Computed values

Task: estimate the DD-PBE0 on HSE06 geometries result for a silicon–carbon divacancy in 4H-CSi (4H polytype, charge +1, spin 3/2, on the hexagonal site of C and the hexagonal site of Si, about C3v symmetry, nucleus: C with 4 Si at 1.88 to 1.89 Å, 2.91 Å from the atom with the most spin, mean of 6 alike) (remark: a state with opposed spins is lower; not HSE06's ground state).
Answer: isotropic HFCC for ¹³C 6.36 MHz, ¹³C anisotropic hyperfine parameter b (A∥ = a + 2b) 1.68 MHz and spin density integrated over the atom's Voronoi cell 0.045 electrons

Task: estimate the PBEsol on HSE06 geometries result for an oxygen-vacancy complex in cubic diamond (C) (charge -2, spin 1, about Cs symmetry, nucleus: C with 4 C at 1.54 to 1.55 Å, 4.42 Å from the atom with the most spin, mean of 2 alike).
Answer: isotropic HFCC for ¹³C 14.3 MHz, ¹³C anisotropic hyperfine parameter b (A∥ = a + 2b) 1.69 MHz and spin density integrated over the atom's Voronoi cell 0.027 electrons